First-principles data

According to LC-ωPBE-D3(BJ)/SMD//B3LYP-D4, the etch reaction of Si(SiH3)(OH)2-SiH3 with HF + HCl (silicon cluster model, Si-Si bond breaking, aqueous) (3 further explicit waters, etchant at 1 mol/L, its parts already together, associative path) (remark: this method missed its lab check) has a G(reactant complex) − G(separated reactants) at 25 °C of 20.1 kJ mol⁻¹, a G_rel of the Si–F bond-forming, H-transfer transition state TS1 (25 °C, zero at separated reactants) of 72.5 kJ mol⁻¹, a free energy of the adduct intermediate relative to the isolated reactants at 25 °C of 72.2 kJ mol⁻¹, a Gibbs energy at 25 °C of the second activated complex (Si–Si bond scission and 2 hydrogen transfers) taking the separated reactants as zero of 107.9 kJ mol⁻¹ and a free energy of the product complex with respect to the isolated reactants at 25 °C of -96.9 kJ mol⁻¹.
According to r2SCAN-D4/SMD//B3LYP-D4, the aqueous oxidation of the Si-Si bond of SiH3-SiH3 (a cluster model of silicon) by H2O2 (3 further explicit waters, etchant at 1 mol/L, multistep oxidation) (remark: this method missed its lab check) has a G(reactant complex) − G(separated reactants) at 25 °C of 27.0 kJ mol⁻¹, a Gibbs activation energy ΔG‡ of TS1 measured from the separate reactants (2 H transfers with formation of the Si-O bond, 25 °C) of 86.6 kJ mol⁻¹, a free energy of the adduct intermediate relative to the isolated reactants at 25 °C of 87.5 kJ mol⁻¹, a ΔG(25 °C) for separated reactants → TS2 (Si–Si and O–O cleavage with Si–O formation and H transfer) of 89.6 kJ mol⁻¹ and a free energy of the product complex with respect to the isolated reactants at 25 °C of -463.0 kJ mol⁻¹.
According to ωB97M-V/SMD//B3LYP-D4, aqueous Si-H hydrolysis of the SiGe model cluster SiH(GeH3)2-H by H2O (3 further explicit waters, in pure water, direct path with no adduct) (remark: this method missed its lab check) has a G(reactant complex) − G(separated reactants) at 25 °C of 19.3 kJ mol⁻¹, a relative Gibbs free energy of the TS for Si–O formation, Si–H cleavage and 4 H transfers at 25 °C (separated reactants = 0) of 132.7 kJ mol⁻¹ and a free energy of the product complex with respect to the isolated reactants at 25 °C of -29.4 kJ mol⁻¹.
According to PBE0-D3(BJ)/SMD//B3LYP-D4, the breaking of the In-N bond in a cluster model of InN, In(OH)F(H2O)-NHIn(OH)2(H2O), on reaction with OH⁻ in the aqueous phase (3 further explicit waters, etchant at 1 mol/L, hydrolysis) (remark: this method missed its lab check; includes the metal's uptake of water; the metal may hold too few waters; forms with a further bridge, which can be much lower, were left out) has a G(reactant complex) − G(separated reactants) at 25 °C of -44.1 kJ mol⁻¹, a Gibbs free energy of activation for In–N bond cleavage at 25 °C relative to the separated reactants of 14.2 kJ mol⁻¹ and a free energy of the product complex with respect to the isolated reactants at 25 °C of -32.0 kJ mol⁻¹.
According to PBE0-D3(BJ)/SMD//B3LYP-D4, the cleavage of the Si–O bond by aqueous F⁻ in the Si(OH)3-OSiH3 cluster model of SiO2 (3 further explicit waters, etchant at 1 mol/L, associative path) (remark: this method missed its lab check) has a G(reactant complex) − G(separated reactants) at 25 °C of 3.0 kJ mol⁻¹, an activation free energy from the separated reactants to the first transition state (Si–F bond formation) at 25 °C of 40.1 kJ mol⁻¹, a free energy of the adduct intermediate relative to the isolated reactants at 25 °C of 29.8 kJ mol⁻¹, a relative free energy of TS2 at 25 °C (Si-O cleavage, separated reactants taken as zero) of 58.0 kJ mol⁻¹ and a free energy of the product complex with respect to the isolated reactants at 25 °C of 16.4 kJ mol⁻¹.
According to LC-ωPBE-D3(BJ)/SMD//B3LYP-D4, the aqueous cleavage of the Ge-O bond of Ge(OH)3-OSiH3 (a cluster model of SiGe's oxide) by two HF (3 further explicit waters, etchant at 1 mol/L, its parts already together, associative path) (remark: this method missed its lab check) has a G(reactant complex) − G(separated reactants) at 25 °C of 31.7 kJ mol⁻¹, a G_rel of the Ge–F bond-forming, H-transfer transition state TS1 (25 °C, zero at separated reactants) of 44.1 kJ mol⁻¹, a relative free energy ΔG of the adduct IM1 at 25 °C (separated reactants taken as zero) of 25.3 kJ mol⁻¹, a ΔG(TS2, 2 H transfers) vs. separated reactants at 25 °C of 27.7 kJ mol⁻¹, a Gibbs free energy change from the separated reactants to the second intermediate, an adduct, at 25 °C of 9.6 kJ mol⁻¹ and a Gibbs energy at 25 °C of the third activated complex (formation of the Ge–F bond and transfer of hydrogen) taking the separated reactants as zero of 51.9 kJ mol⁻¹.
At the ωB97M-V/C-PCM//B3LYP-D4 level, the aqueous cleavage of the Si-O bond of Si(OH)2-O in the ring Si(OH)2O(Si(OH)2O)3 (a cluster model of SiO2) by HF with H3O⁺ (3 further explicit waters, etchant at 1 mol/L, its parts already together, associative path) (remark: this method missed its lab check) shows a G(reactant complex) − G(separated reactants) at 25 °C of 11.7 kJ mol⁻¹, a G_rel of the Si–F bond-forming, H-transfer transition state TS1 (25 °C, zero at separated reactants) of 46.4 kJ mol⁻¹, a relative free energy ΔG of the adduct IM1 at 25 °C (separated reactants taken as zero) of 22.0 kJ mol⁻¹, a Gibbs free energy change from the separated reactants to the second intermediate, an adduct, at 25 °C of 33.3 kJ mol⁻¹, a ΔG(separated reactants → H-transfer TS3) at 25 °C of 52.5 kJ mol⁻¹ and a Gibbs energy ΔG at 25 °C of the third intermediate (an adduct) referenced to infinitely separated reactants of 35.7 kJ mol⁻¹.
According to PBE0-D3(BJ)/SMD//B3LYP-D4, germanium–hydrogen bond cleavage by HF in aqueous media for germanium modeled as a GeH(GeH3)2–H cluster (no further explicit waters, etchant at 1 mol/L, direct path with no adduct) (remark: this method missed its lab check) has a G(reactant complex) − G(separated reactants) at 25 °C of 20.3 kJ mol⁻¹, a Gibbs free energy of activation for Ge–F bond formation, Ge–H bond cleavage and H transfer at 25 °C relative to the separated reactants of 171.7 kJ mol⁻¹ and a free energy of the product complex with respect to the isolated reactants at 25 °C of -7.4 kJ mol⁻¹.
According to ωB97M-V/C-PCM//B3LYP-D4, the aqueous cleavage of the Si-O bond of Si-OH at a corner of the cage Si4O6, whose other corners bear H (a cluster model of SiO2) by HF with H3O⁺ (3 further explicit waters, etchant at 1 mol/L, its parts already together, associative path) (remark: this method missed its lab check) has a G(reactant complex) − G(separated reactants) at 25 °C of 43.2 kJ mol⁻¹, an activation free energy from the separated reactants to the first transition state (Si–F bond formation) at 25 °C of 67.0 kJ mol⁻¹, a relative free energy ΔG of the adduct IM1 at 25 °C (separated reactants taken as zero) of 59.2 kJ mol⁻¹, a Gibbs free energy change from the separated reactants to the second intermediate, an adduct, at 25 °C of 34.6 kJ mol⁻¹, a ΔG(separated reactants → Si-O cleavage TS3) at 25 °C of 30.9 kJ mol⁻¹ and a free energy of the product complex with respect to the isolated reactants at 25 °C of 21.8 kJ mol⁻¹.
At the PBE0-D3(BJ)/SMD//B3LYP-D4 level, the aqueous etch step in which H2O, aided by the H2PO4⁻ ion, breaks the Si-O bond of the SiO2 model cluster Si(OH)2F-OSi(OH)3 (3 further explicit waters, etchant at 1 mol/L, associative path) (remark: this method missed its lab check) shows a G(reactant complex) − G(separated reactants) at 25 °C of -29.1 kJ mol⁻¹, an activation free energy from the separated reactants to the first transition state (Si–O bond formation) at 25 °C of 20.1 kJ mol⁻¹, a relative free energy ΔG of the adduct IM1 at 25 °C (separated reactants taken as zero) of 9.5 kJ mol⁻¹, a Gibbs free energy change from the separated reactants to the second intermediate, an adduct, at 25 °C of 19.3 kJ mol⁻¹, a ΔG(separated reactants → H-transfer TS3) at 25 °C of 35.9 kJ mol⁻¹ and a Gibbs energy ΔG at 25 °C of the third intermediate (an adduct) referenced to infinitely separated reactants of 33.4 kJ mol⁻¹.
According to ωB97M-V/C-PCM//B3LYP-D4, the aqueous cleavage of the Ge-F bond of [GeF5-F]²⁻ by OH⁻ (3 further explicit waters, etchant at 1 mol/L, dissociative path) (remark: this method missed its lab check; continuum solvation is poor at so high a charge) has a G(reactant complex) − G(separated reactants) at 25 °C of 36.7 kJ mol⁻¹, a ΔG(intermediate) vs. separated reactants (bond broken, site left vacant, 25 °C) of 153.1 kJ mol⁻¹ and a free energy of the product complex with respect to the isolated reactants at 25 °C of 4.8 kJ mol⁻¹.
According to PBE0-D3(BJ)/SMD//B3LYP-D4, the Zn-O bond-breaking step in the etching of In, Ga, Zn or Sn oxide (e.g. IGZO or ITO, modeled by the Zn(OH)(H2O)2-OZn(OH)(H2O)2 cluster) by aqueous HF2⁻ (3 further explicit waters, etchant at 1 mol/L, a path on which the metal first binds the new group) (remark: this method missed its lab check; includes the metal's uptake of water; the metal may hold too few waters; forms with a further bridge, which can be much lower, were left out) has a G(reactant complex) − G(separated reactants) at 25 °C of -36.5 kJ mol⁻¹, an activation free energy from the separated reactants to the first transition state (Zn–F bond formation) at 25 °C of -17.4 kJ mol⁻¹, a Gibbs free energy of the intermediate (bond intact, new non-water ligand on the metal) relative to the separated reactants at 25 °C of -37.6 kJ mol⁻¹, a Gibbs energy of the second transition state relative to the separated reactants (Zn-O forms and Zn-O breaks, 25 °C) of 8.0 kJ/mol and a free energy of the product complex with respect to the isolated reactants at 25 °C of -27.3 kJ mol⁻¹.
According to ωB97M-V/C-PCM//B3LYP-D4, water-induced Hf–N bond breaking at an oxidized hafnium nitride surface under aqueous conditions (cluster model: Hf(OH)3-NH2) (3 further explicit waters, in pure water, hydrolysis) (remark: this method missed its lab check; includes the metal's uptake of water; the metal may hold too few waters) has a G(reactant complex) − G(separated reactants) at 25 °C of -167.4 kJ mol⁻¹, a Gibbs free energy of activation for Hf–N bond cleavage at 25 °C relative to the separated reactants of -105.5 kJ mol⁻¹ and a free energy of the product complex with respect to the isolated reactants at 25 °C of -148.9 kJ mol⁻¹.
According to LC-ωPBE-D3(BJ)/SMD//B3LYP-D4, OH⁻-mediated Ge–O cleavage of Ge(OH)2F-OSiH3, a cluster model of oxidized SiGe, in aqueous solution (3 further explicit waters, etchant at 1 mol/L, associative path) (remark: this method missed its lab check) has a G(reactant complex) − G(separated reactants) at 25 °C of -16.8 kJ mol⁻¹, a Gibbs activation energy ΔG‡ of TS1 measured from the separate reactants (2 H transfers with formation of the Ge-O bond, 25 °C) of 9.7 kJ mol⁻¹, a free energy of the adduct intermediate relative to the isolated reactants at 25 °C of -55.4 kJ mol⁻¹, a relative free energy of TS2 at 25 °C (Ge-O cleavage, separated reactants taken as zero) of -5.6 kJ mol⁻¹ and a free energy of the product complex with respect to the isolated reactants at 25 °C of -41.1 kJ mol⁻¹.
According to ωB97M-V/SMD//B3LYP-D4, the breaking of the Si–O bond by an aqueous HF2⁻ ion in a Si(NHSiH3)2(OH)-OSiH3 cluster representing silicon oxynitride (3 further explicit waters, etchant at 1 mol/L, associative path) (remark: this method missed its lab check) has a G(reactant complex) − G(separated reactants) at 25 °C of 19.9 kJ mol⁻¹, an activation free energy from the separated reactants to the first transition state (Si–F bond formation) at 25 °C of 41.5 kJ mol⁻¹, a free energy of the adduct intermediate relative to the isolated reactants at 25 °C of 27.6 kJ mol⁻¹, a Gibbs energy of the Si–O cleavage/H-transfer transition state TS2 at 25 °C relative to the reactants at infinite separation of 45.6 kJ mol⁻¹ and a free energy of the product complex with respect to the isolated reactants at 25 °C of 3.0 kJ mol⁻¹.
According to DLPNO-CCSD(T)/CBS//B3LYP-D4 plus ωB97M-V/SMD solvation, the splitting of the germanium–hydrogen bond of GeH(SiH3)2–H (a cluster mimicking SiGe) by HF dissolved in water (3 further explicit waters, etchant at 1 mol/L, direct path with no adduct) (remark: this method missed its lab check) has a G(reactant complex) − G(separated reactants) at 25 °C of 32.3 kJ mol⁻¹, a relative Gibbs free energy of the TS for Ge–F formation, Ge–H cleavage and 4 H transfers at 25 °C (separated reactants = 0) of 167.7 kJ mol⁻¹ and a free energy of the product complex with respect to the isolated reactants at 25 °C of 27.0 kJ mol⁻¹.
At the ωB97M-V/SMD//B3LYP-D4 level, the aqueous cleavage of the Ge-Ge bond of Ge(OH)3-GeH3 (a cluster model of germanium) by F⁻ (3 further explicit waters, etchant at 1 mol/L, associative path) (remark: this method missed its lab check) shows a G(reactant complex) − G(separated reactants) at 25 °C of 27.7 kJ mol⁻¹, a relative free energy ΔG of the adduct IM1 at 25 °C (separated reactants taken as zero) of 36.2 kJ mol⁻¹, a ΔG(TS2, Ge–Ge cleavage) vs. separated reactants at 25 °C of 124.4 kJ mol⁻¹, a ΔG of the second intermediate vs. separated reactants (bond broken, new group bound to the center, 25 °C) of 117.7 kJ mol⁻¹, a ΔG(separated reactants → H-transfer TS3) at 25 °C of 131.1 kJ mol⁻¹ and a free energy of the product complex with respect to the isolated reactants at 25 °C of 13.2 kJ mol⁻¹.
At the r2SCAN-D4/SMD//B3LYP-D4 level, Ge-H oxidation of the Ge model cluster Ge(GeH3)2(OH)-H by HO2⁻(aq) (3 further explicit waters, etchant at 1 mol/L, one-step oxidation) (remark: this method missed its lab check) shows a G(reactant complex) − G(separated reactants) at 25 °C of 5.5 kJ mol⁻¹, a Gibbs energy barrier at 25 °C measured from the free reactants (Ge-H and O-O bond scission, Ge-O and H-O bond formation, transfer of 2 H) of 63.1 kJ mol⁻¹ and a free energy of the product complex with respect to the isolated reactants at 25 °C of -365.4 kJ mol⁻¹.
At the PBE0-D3(BJ)/SMD//B3LYP-D4 level, the oxidation of the Ga–N bond in the GaN cluster model GaCl2(H2O)-NH2 by H2O2 in aqueous solution (3 further explicit waters, etchant at 1 mol/L, multistep oxidation) (remark: this method missed its lab check; includes the metal's uptake of water; the metal may hold too few waters) shows a G(reactant complex) − G(separated reactants) at 25 °C of 11.8 kJ mol⁻¹, a Gibbs activation energy ΔG‡ of TS1 measured from the separate reactants (3 H transfers with formation of the Ga-O bond, 25 °C) of 58.7 kJ mol⁻¹, a Gibbs free energy of the intermediate (bond intact, new non-water ligand on the metal) relative to the separated reactants at 25 °C of 21.2 kJ mol⁻¹, a Gibbs energy of the second transition state relative to the separated reactants (Ga-O forms, N-O forms, Ga-N breaks and O-O breaks, 25 °C) of 158.3 kJ/mol and a free energy of the product complex with respect to the isolated reactants at 25 °C of -83.8 kJ mol⁻¹.
According to LC-ωPBE-D3(BJ)/SMD//B3LYP-D4, the reaction of the OH⁻ ion with Si(GeH3)3-H (a cluster model of SiGe) in water that breaks the Si-H bond (3 further explicit waters, etchant at 1 mol/L, associative path) (remark: this method missed its lab check) has a G(reactant complex) − G(separated reactants) at 25 °C of 32.0 kJ mol⁻¹, an activation free energy from the separated reactants to the first transition state (Si–O bond formation) at 25 °C of 63.0 kJ mol⁻¹, a relative free energy ΔG of the adduct IM1 at 25 °C (separated reactants taken as zero) of 43.5 kJ mol⁻¹, a relative free energy of TS2 at 25 °C (Si-H cleavage, separated reactants taken as zero) of 87.1 kJ mol⁻¹, a ΔG of the second intermediate vs. separated reactants (bond broken, new group bound to the center, 25 °C) of 70.1 kJ mol⁻¹ and a free energy of the product complex with respect to the isolated reactants at 25 °C of -51.1 kJ mol⁻¹.
At the LC-ωPBE-D3(BJ)/SMD//B3LYP-D4 level, the cleavage of the Zr–O bond by aqueous F⁻ in the ZrF3-OZr(OH)3 cluster model of ZrO2 (3 further explicit waters, etchant at 1 mol/L, a path on which the metal first binds the new group) (remark: this method missed its lab check; includes the metal's uptake of water; the metal may hold too few waters; forms with a further bridge, which can be much lower, were left out) shows a G(reactant complex) − G(separated reactants) at 25 °C of -64.5 kJ mol⁻¹, an activation free energy from the separated reactants to the first transition state (Zr–F bond formation) at 25 °C of -48.5 kJ mol⁻¹, a Gibbs free energy of the intermediate (bond intact, new non-water ligand on the metal) relative to the separated reactants at 25 °C of -132.6 kJ mol⁻¹, a relative free energy of TS2 at 25 °C (Zr-O cleavage, separated reactants taken as zero) of -62.7 kJ mol⁻¹ and a free energy of the product complex with respect to the isolated reactants at 25 °C of -89.2 kJ mol⁻¹.
At the ωB97M-V/SMD//B3LYP-D4 level, acid hydrolysis of the Si–Cl bond in SiCl2(OH)-Cl by aqueous H3O⁺ (3 further explicit waters, etchant at 1 mol/L, associative path) (remark: this method missed its lab check; probably too high, as the hydronium must stay beside the bond) shows a G(reactant complex) − G(separated reactants) at 25 °C of 34.1 kJ mol⁻¹, an activation free energy from the separated reactants to the first transition state (Si–O bond formation) at 25 °C of 71.4 kJ mol⁻¹, a relative free energy ΔG of the adduct IM1 at 25 °C (separated reactants taken as zero) of 67.3 kJ mol⁻¹, a Gibbs free energy change from the separated reactants to the second intermediate, an adduct, at 25 °C of 61.9 kJ mol⁻¹, a ΔG(separated reactants → Si-Cl cleavage TS3) at 25 °C of 66.8 kJ mol⁻¹ and a free energy of the product complex with respect to the isolated reactants at 25 °C of 29.1 kJ mol⁻¹.
At the ωB97M-V/C-PCM//B3LYP-D4 level, the aqueous cleavage of the Si-O bond of Si(OH)2F-OSiH3 (a cluster model of SiO2) by OH⁻ (1 further explicit water, etchant at 1 mol/L, associative path) (remark: this method missed its lab check; with so few waters the separated reactants lie too high, so the etchant seems too reactive) shows a G(reactant complex) − G(separated reactants) at 25 °C of -57.1 kJ mol⁻¹, a G_rel of the Si–O bond-forming, H-transfer transition state TS1 (25 °C, zero at separated reactants) of -13.5 kJ mol⁻¹, a free energy of the adduct intermediate relative to the isolated reactants at 25 °C of -70.1 kJ mol⁻¹, a relative free energy of TS2 at 25 °C (Si-O cleavage, separated reactants taken as zero) of -37.2 kJ mol⁻¹ and a free energy of the product complex with respect to the isolated reactants at 25 °C of -56.8 kJ mol⁻¹.
According to r2SCAN-D4/SMD//B3LYP-D4, the aqueous scission of the hafnium–oxygen bond in Hf(OH)3-OHf(OH)3 (a molecular model for HfO2) by HF in the presence of H3O⁺ (3 further explicit waters, etchant at 1 mol/L, its parts already together, a path on which the metal first binds the new group) (remark: this method missed its lab check; includes the metal's uptake of water; the metal may hold too few waters; forms with a further bridge, which can be much lower, were left out) has a G(reactant complex) − G(separated reactants) at 25 °C of -150.2 kJ mol⁻¹, an activation free energy from the separated reactants to the first transition state (Hf–F bond formation) at 25 °C of -105.5 kJ mol⁻¹, a Gibbs free energy of the intermediate (bond intact, new non-water ligand on the metal) relative to the separated reactants at 25 °C of -184.8 kJ mol⁻¹, a relative free energy of TS2 at 25 °C (Hf-O cleavage, separated reactants taken as zero) of -124.4 kJ mol⁻¹ and a free energy of the product complex with respect to the isolated reactants at 25 °C of -169.1 kJ mol⁻¹.